Calculations on the initial uptake of tricarbonyl(2,3-dimethylbutadiene)ruthenium with no inhibitor on bare ruthenium(0001) versus amorphous InGaZnO4, OH coverage 6.9 nm⁻² (precursor at 10 Pa) with transition-state theory on optB88-vdW//r2SCAN+rVV10 (no better than guessing on published processes) (remark: r2SCAN+rVV10 missed its lab check on sticking probabilities; first steps on ideal surfaces, not a film's selectivity; one patch of a glass that a learned potential made; the limits are for a further step that takes 1 s or no time; the slab has a lower form; this approach missed its lab check on selectivity; uptake on Ru(0001) may be too high) yield a lower bound on log10 of the ratio of uptake rates, Ru(0001) to InGaZnO4, at 150 °C of 6.7, a lower bound on log10 of the ratio of uptake rates, Ru(0001) to InGaZnO4, at 250 °C of 6.6, a lower bound on log10 of the ratio of uptake rates, Ru(0001) to InGaZnO4, at 350 °C of 6.6, an upper end of the range of log10(rate on Ru(0001) / rate on InGaZnO4) for uptake at 150 °C of 11.2, an upper end of the range of log10(rate on Ru(0001) / rate on InGaZnO4) for uptake at 250 °C of 10.1 and an upper end of the range of log10(rate on Ru(0001) / rate on InGaZnO4) for uptake at 350 °C of 9.3.